DFT results

Compound, Space group, Case, Functional, Result
CaZn2P2, "P-3m1, trigonal", "Ge-on-P substitution, site fraction 1/12", r2SCAN, substitution energy 1.85 eV
URuB4, Cmmm, "neutral U vacancy, 24-atom cell", BEEF-vdW, electronic density of states near the Fermi level (within about 0.4 eV) 0.665 states/eV per atom; spin polarization around the Fermi energy 40.50 %; total spin moment per cell 3.643 μ_B; maximum spin magnetic moment on a single atom 1.374 μ_B
La2Ir3ZnGe4, "C222, orthorhombic", "neutral Ge vacancy (site 1 of 3), 30-site supercell", r2SCAN, electronic density of states near the Fermi level (within about 0.4 eV) 0.491 states/eV per atom
Ti2N2S, Cmc21, "(010) surface, 8.9 Å film", PBEsol, computed minimum direct band gap 1.693 eV
CaPtSiGe2, I4mm, "(100) surface, 13.1 Å film", r2SCAN+SOC, work function φ 4.17 eV
TaPt3Ni(110) slab, "C2/c, monoclinic", 8.5 Å thin film, EAM (force field), surface energy 2.37 J/m^2
Ba4Ag2N, -, "(010) surface slab, approximately 12 Å thick, indexed in the ordered unit cell, with Pb on the outermost Ba sites", HISS, electronic density of states near the Fermi level (within about 0.2 eV) 0.531 states/eV per atom
Nb3Mo3CoCu, R3, -, r2SCAN, lattice constant a 7.036 Å; c-axis length 8.645 Å